First-principles data

Within DFT-LDA, ordered In0.25Ga0.75P (P-4m2, No. 115) (remark: doubtful) is found to have a CBM effective mass of 0.19 mₑ.
Within DFT-LDA, zinc-blende InP (F-43m) (-0.75% biaxial strain in the (001) plane) is found to have a directional harmonic mean hole mass ⟨1/m_h*⟩⁻¹ of 0.092 mₑ. In the lab, unstrained InP (zincblende, F-43m) shows a hole mass of 0.6 m_e.
Heusler AlNi2Ti was studied in GGA-PBEsol, where its ρ equals 6.455 g/cm³, its mean nearest-neighbour distance equals 2.523 angstrom, its a-axis lattice constant equals 5.826 angstrom and its average distance from the Al site to its 8 nearest neighbors equals 2.523 angstrom. As measured, it has a density of 6.38 g/cm³ (DO3) and a = 5.872 Å (Cu2MnAl type).
Within PET-OMAD-S (machine-learned potential), ordered Hf0.75Ti0.25N (P4/mmm, No. 123) is found to have a bulk modulus of 248 GPa.
Within HSE06@PBE, sodium azide (R-3m, No. 166) (at 1.5 GPa) is found to have a theoretical bandgap energy of 5.2 eV.
Within DFT-LDA, rubidium superoxide (I4/mmm, No. 139) (on the lattice of BaO2) is found to have a density of states within about 0.2 eV of the Fermi energy of 1.705 states/eV per atom, a mean carrier speed at the Fermi energy of 1.268 10⁵ m/s, an elastic constant C11 of 81.29 GPa, an elastic constant C12 of 90.11 GPa, an elastic constant C13 of 11.10 GPa and an elastic constant C33 of 107.6 GPa.
Within GGA-PBEsol, ordered Sc0.5In0.5N (P3m1, No. 156) (+3.6% biaxial strain in the (0001) plane, other dimensions held) is found to have a ΔE vs. the undeformed cell of 37.23 meV atom⁻¹ and a ⟨σ_∥⟩ (tension positive) of 10.70 GPa.
NbMo2CN2 (P3m1, No. 156) was studied in PET-OMat-S (machine-learned potential), where its mean atomic volume equals 11 Å3/atom.